First-principles data

Si on B's site next to Si on B's site in h-BN (P63/mmc) (at the measured lattice, charge +1, spin 1/2, about C1 symmetry, nucleus: B with 3 N at 1.43 to 1.46 Å, 2.63 Å from the atom with the most spin) was studied in r2SCAN on HSE06 geometries, where its ¹¹B quadrupolar coupling constant CQ equals 3.71 MHz and its ∫(ρ↑ − ρ↓) dV over the atom's Voronoi cell equals 0.005 electrons.